Calculated properties

## bare Cu(111) surface, reaction [C5H7O2]* + Hf(NMe2)4 → NMe2* + [C5H7O2]Hf(NMe2)3* (Hf(NMe2)4 = tetrakis(dimethylamido)hafnium) at a full inhibitor layer of acetylacetone (enol) (bound by Hacac → C5H7O2* + ½ H2; 2.7 per nm²), 1.48 nm² supercell, gas pressure 10 Pa
transition-state theory on r2SCAN+rVV10 results
remark: not checked against measurements; a product has no bond to the surface, and might desorb; an unconfirmed saddle; with estimated vibrations
log10 of the reverse rate constant in s⁻¹ (250 °C): 1.1

## bare W(110) surface, reaction HfCp2Cl2 → Hf(C5H5)2Cl* + Cl* (HfCp2Cl2 = dichlorobis(cyclopentadienyl)hafnium) at a full inhibitor layer of acetic acid (bound by AcOH → C2H3O2* + ½ H2; 7.4 per nm²), less one molecule per cell,, 1.48 nm² supercell, gas pressure 10 Pa
transition-state theory on r2SCAN+rVV10 results
remark: not checked against measurements; a product has no bond to the surface, and might desorb; from a constrained structure, not a true saddle; the inhibitors move aside, over an unknown barrier; with estimated vibrations
log10 of the reverse rate constant in s⁻¹ (250 °C): 2.5

## amorphous Si3N4 with 4.3 NH2 and 4.3 NH per nm², reaction C5H9O2* + H2 → tBuCOOH + H* at a full inhibitor layer of pivalic acid (bound by tBuCOOH + NH2* → C5H9O2* + NH3; 3.4 per nm²), 1.16 nm² cell, gas at 10 Pa
transition-state theory on optB88-vdW//r2SCAN+rVV10 results
remark: r2SCAN+rVV10 missed its lab check on layers' densities and losses; a higher saddle may lie on the way; its edge-sharing tetrahedra may be unusually reactive; one patch of a glass that a learned potential made; the slab has a lower form
log10 of the reverse rate constant in s⁻¹ (250 °C): -4.1
log10 of the reaction probability per collision (250 °C): -21.7

## bare Mo(110), reaction Mo(cht)(CO)3 → Mo(cht)(CO)2* + CO* (Mo(cht)(CO)3 = tricarbonyl(cycloheptatriene)molybdenum) at a full inhibitor layer of trimethoxy(propyl)silane (bound by Si(nPr)(OMe)3 → SiC5H13O2* + CH2O* + ½ H2; 2.0 per nm²), less one molecule per cell,, 1.54 nm² cell, gas at 10 Pa
transition-state theory on rev-vdW-DF2//r2SCAN+rVV10 results
remark: not checked against measurements; a spectator ligand has slipped on or left its metal; an unconfirmed saddle; the inhibitors move aside, over an unknown barrier; with estimated vibrations
log10 of the reverse rate constant in s⁻¹ (250 °C): 12.6
log10 of the reaction probability per collision (250 °C): 0.0